antimony-doped SiGe (F-43m) with a dopant concentration of 3.7×10²⁰ atoms/cm³ (1.56% of the germanium replaced), ordered alloy, neutral dopants in a periodic supercell, undoped r2SCAN lattice parameters, without SOC
functional: TASK on r2SCAN geometries
remark: not checked against measurements
E_F − E_C: 0.143 eV

Si3Ge (P-4m2) with Sb on 4.17% of the Si sites (1.5×10²¹ cm⁻³), ordered alloy, periodic array of neutral dopants, site beside 2 Si and 2 Ge, at the undoped r2SCAN lattice, site symmetry mm2, no spin-orbit coupling
functional: r²SCAN
remark: not checked against measurements; another form is close in energy, and other methods may prefer it; the sampled k-points may miss some valleys
E_F − E_C: 0.516 eV

C2/m β-Ga2O3 with 5.56% Br-for-O substitution (3.2×10²¹ dopants per cm³), periodic array of neutral dopants, site beside 3 Ga (1 of them tetrahedral), at the undoped r2SCAN lattice, no spin-orbit coupling
functional: HSE06 on r2SCAN geometries
remark: not checked against measurements; forms that distort the whole host were lower
Fermi level relative to the conduction band minimum in the rigid-band model of the undoped host with the same number of electrons: 1.933 eV
electronic density of states at E_F from the undoped band structure, rigidly filled with the same number of conduction electrons: 3.4e+21 per eV per cm³

As-doped SnO2 (P42/mnm, 6.25% of Sn sites substituted, 1.7×10²¹ cm⁻³), periodic neutral impurities, r2SCAN lattice of the undoped host, spin-orbit coupling neglected
functional: r²SCAN
remark: not checked against measurements
Fermi level relative to the conduction band minimum of the undoped host at the same electron concentration with a jellium background: 1.587 eV